- Ag₂Pd₂Lu₃La₂ in #139: r²SCAN total magnetic moment per atom 0.00 μB per atom
- ordered Ba₀.₅Sr₀.₅Cu₂O₂ in #119: r²SCAN theoretical density 5.79 g/cm3, energy above the convex hull of competing phases 24 meV per atom, cohesive energy Ec 4.58 eV/atom
- InLiTe₂ in #23: HSE06 calculated direct band gap 1.24 eV [measured: InLiTe2 (chalcopyrite, I-42d): band gap = 1.46 eV]
- Ta₂O₃F₄ in #83: r²SCAN theoretical density 5.34 g/cm3, cohesive energy Ec 6.42 eV/atom
- SnSrS₃ in #62: r²SCAN cell volume per atom 23.0 Å3/atom
- MgBaSbAs in #129: r²SCAN cell volume per atom 29.6 Å3/atom
- As₂Te₂Se in #166, temperature: 600, doping: 20: a constant relaxation time in r2SCAN CRTA Seebeck coefficient α at an n-type carrier density of 10²⁰ cm⁻³ and 600 K -241 μV K⁻¹, constant-relaxation-time thermoelectric power for 10²⁰ holes/cm³ at 600 K 219 μV K⁻¹
- RuMoTi₄B₄ in #83: phonons alone in r2SCAN, at 300 K mean free path of conduction electrons at room temperature with the r2SCAN meta-GGA 14.6 nm